Calculated properties

Calculations on Ni6As2P [P-6, #174] ((0001)-plane biaxial strain: +2.25%) with DFT-PBE (remark: doubtful: the k-mesh, or the interpolation on it, may be too coarse) yield a density of states within about 0.2 eV of the Fermi level of 0.657 states/eV per atom.

Calculations on L12 MnPt3 with r²SCAN+rVV10 (remark: doubtful) yield a density of states within about 0.2 eV of the Fermi level of 0.669 states/eV per atom and a mean Fermi velocity of 4.748 10⁵ m/s.

Calculations on La2VMoN4 [P-6m2] (+2% biaxial strain in the (0001) plane) with DFT-PBE yield a density of states within about 0.2 eV of the Fermi level of 0.440 states/eV per atom, an energy relative to the unstrained cell of 6.417 meV/atom and a mean in-plane stress, positive in tension of 3.884 GPa.

Calculations on FeB-type HfSi ((001)-plane biaxial strain: -3%) with DFT-PBEsol yield a density of states within about 0.2 eV of the Fermi level of 0.252 states/eV per atom.

With DFT-PBEsol, we obtain for YNi2Si2 [I4/mmm, #139] ((001)-plane biaxial strain: +1.5%) a density of states within about 0.2 eV of the Fermi level of 0.575 states/eV per atom, an energy relative to the unstrained cell of 4.558 meV/atom and a mean in-plane stress, positive in tension of 3.315 GPa.

With DFT (LDA), we obtain for Cu2SeBr2 [Pmmm, #47] a density of states within about 0.2 eV of the Fermi level of 0.869 states/eV per atom.

Calculations on a nanosheet of TiOBr with DFT-PBEsol yield a density of states within about 0.2 eV of the Fermi level of 0.509 states/eV per atom.

Calculations on B1 CdO with DFT (LDA) yield a density of states within about 0.2 eV of the Fermi level of 0.049 states/eV per atom.

Calculations on PtNi3Sn4 [R3m, #160] with DFT-r2SCAN yield a density of states within about 0.2 eV of the Fermi level of 0.368 states/eV per atom.

With PBE+D3(BJ), we obtain for NbPtSe2Te2 [P2/m, #10] a density of states within about 0.2 eV of the Fermi level of 0.727 states/eV per atom.

Calculations on ZrPdSe4 [P2/m, #10] ([001] axis strained uniaxially by +1.2%) with DFT (LDA) yield a density of states within about 0.2 eV of the Fermi level of 0.306 states/eV per atom, an energy relative to the unstrained cell of 0.439 meV/atom and a uniaxial stress, positive in tension of 0.655 GPa.

Calculations on SnGeSi [Imm2, #44] with SCAN yield a density of states within about 0.2 eV of the Fermi level of 0.053 states/eV per atom.